Computed values

DFT (r2SCAN) run on Sc3S2 in R-3m, +1.2% uniaxial strain along [0001] finished: mean lateral strain ε_lat = -0.339 %
r2SCAN+rVV10 run on Bi4SnS7 in P-3m1, +1.2% axial strain in the [11-20] direction finished: mean lateral strain ε_lat = -0.393 %
DFT (r2SCAN) run on ZnBeS2 in P3m1, -2% axial strain in the [1-100] direction finished: mean lateral strain ε_lat = 0.507 %
r2SCAN+D3(BJ) run on PtSeTe in P-3m1, -2.25% axial strain in the [1-100] direction finished: mean lateral strain ε_lat = 1.044 %
DFT (r2SCAN) run on Bi2Na2O2SSe in P4mm, +0.75% axial strain in the [001] direction finished: mean lateral strain ε_lat = -0.173 %
DFT (r2SCAN) run on Zn2MgSeTe2 in P3m1, +3.6% axial strain in the [0001] direction finished: mean lateral strain ε_lat = -0.871 %
r2SCAN+D3(BJ) run on 1T-TiTe2, +1.5% axial strain in the [1-100] direction finished: mean lateral strain ε_lat = -0.371 %
DFT (r2SCAN) run on NaAlAsH in P63mc, -1% uniaxial strain along [11-20] finished: mean lateral strain ε_lat = 0.266 %
hybrid DFT (HSE06) run on CsScS2 in P63/mmc, -3% uniaxial strain along [1-100] finished: mean lateral strain ε_lat = 0.713 %
DFT (r2SCAN) run on stannite Cu2HgSnSe4 in I-42m, +0.5% uniaxial strain along [110] finished: mean lateral strain ε_lat = -0.163 %
r2SCAN+D3(BJ) run on Sn3SeS5 in R3, -1.5% axial strain in the [11-20] direction finished: mean lateral strain ε_lat = 0.398 %
hybrid DFT (HSE06) run on Sr2AsI in R-3m, -1.5% axial strain in the [1-100] direction finished: mean lateral strain ε_lat = 0.390 %